Computed values

crystal & system & theory & remark & result \\
\hline
clean Si(001)-(2×1) surface with rebonded SB step edges & reaction SiH2Cl2(g) → SiHCl2* + H* (dissociative adsorption) at the two atoms of the upper terrace's last dimer (bare Si and bare Si), 4.73 nm² supercell & r²SCAN+rVV10 & the steps were kept buckled, though a level form with spins is lower in some methods & d(Si–Si) at the TS (bond formed) 2.95 Å; d(H–Si) at the TS (bond formed) 1.69 Å; transition-state interatomic distance of the Si–H bond broken in the reaction 1.60 Å; lower bound on ν‡ (imaginary mode, absolute value) 94 cm⁻¹ \\
pristine (100) surface of TiN & reaction benzaldehyde → C7H5O* + H* (by C-H scission, on the surface's metal atoms), supercell area 1.16 nm², p$_{gas}$ = 10 Pa & transition-state theory on optB88-vdW//r²SCAN+rVV10 & r2SCAN+rVV10 missed its lab check on sticking probabilities; the product is barely a minimum & common logarithm of the rate coefficient for the reverse process (per second) at 250 °C 12.7 \\
dissociation of adsorbed CH$_3$CH$_2$OH into adsorbed CH$_3$CH$_2$O and H on Ru(0001) with 1.9 preadsorbed Cp ligands per nm² & supercell area of 1.59 nm² & harmonic transition-state theory on RPBE//rev-vdW-DF2 & any barrier to entering the layer is left out & log₁₀ of the reaction probability per gas-surface collision at 300 °C, without blocking by the layer -10.2 \\
amorphous Si3N4 with 4.3 NH2 and 4.3 NH per nm² & reaction N-H* + Ta(NMe2)5 → N-Ta(NMe2)4* + HNMe2 (Ta(NMe2)5 = pentakis(dimethylamido)tantalum), 1.16 nm² cell & r²SCAN+rVV10 & this method missed its lab check on barriers; its edge-sharing tetrahedra may be unusually reactive; one patch of a glass that a learned potential made; the slab has a lower form & barrier height measured from the adsorbed state 0.65 eV; TS energy relative to separated reactants -0.40 eV \\
densified glassy SiO$_2$ & reaction Si-O + HF → Si-F + H-O of one molecule with one Si-O bond, local geometry of one site selected for a low transition state: Si–O 1.65 Å, Si–O–Si 123°, 4 O nearest neighbours at the attacked Si, 2 Si at the leaving O & PBE0-D3(BJ) on r²SCAN+rVV10 geometries & not checked against measurements; the glass is a bond-switching model & relative energy ΔE of the reactant complex (free gas + empty glass = 0) -0.19 eV \\
process SeBr$_2$(g) + e⁻ → SeBr(g) + Br⁺(g) + 2e⁻ & - & r²SCAN-D4//ωB97X-D3(BJ) & not checked against measurements & 0 K thermochemical limit for the reaction 13.87 eV \\
Fe_4 cluster on monolayer WSe$_2$ & prior to any reaction with the substrate & rev-vdW-DF2 & the same calculation in r2SCAN+rVV10 missed its lab check; the flat form isn't level & energy of the heaped or upright form less the flat-lying form -0.67 eV \\
hydrogen-passivated silicon (001) 2×1 surface with one buried C atom just under the reaction site & reaction H* + H* → H2(g) (recombinative desorption) at neighbouring atoms of two dimers in one row (Si-H and Si-H), 2.36 nm² supercell & transition-state theory on HSE06-D3(BJ)//r²SCAN+rVV10 & r2SCAN+rVV10 missed its lab check on barriers & log10 of k in 1/s for the activated step at a temperature of 400 °C -6.2; log10 of k in 1/s for the activated step at a temperature of 600 °C -1.6; log10 of k in 1/s for the activated step at a temperature of 800 °C 1.2; log10 of k in 1/s for the activated step at a temperature of 1000 °C 3.2 \\